DFT results

Crystal; Space group; Theory; Result
triclinic C7H7NO3; P-1; r2SCAN+rVV10; ΔHf -0.19 eV per atom
AgCo(SO4)2; C2/m; r2SCAN+U; "mean Bader basin volume V_Bader of Ag 15.9 Å3; mean Bader basin volume V_Bader of Co 8.9 Å3; mean Bader basin volume V_Bader of S 3.5 Å3; mean Bader basin volume V_Bader of O 14.2 Å3"